Calculated properties

LDA run on Np2Rh2In in P4/mbm (remark: doubtful: it includes the strain energy of another functional's geometry) finished: heat of formation = -0.01 eV/atom
PET-MAD-S 1.6 (machine-learned potential) run on HfPo in P6₃/mmc finished: heat of formation = -0.16 eV/atom